DFT results

compound & space group & case & functional & result \\
\hline
ZrTaSTe$_{3}$ & No. 156 & biaxial ε$_{∥}$ = +3%, (0001) plane & SCAN+rVV10 & near-Fermi-level density of states (DOS, window half-width ≈ 0.2 eV) 0.628 states/eV per atom; total energy per atom referenced to zero strain 12.84 meV per atom; mean in-plane stress (negative in compression) 2.697 GPa \\
Y$_{2}$AsBi & No. 123 & lattice fixed to that of Y$_{2}$AsSb & DFT-LDA & near-Fermi-level density of states (DOS, window half-width ≈ 0.2 eV) 0.118 states/eV per atom \\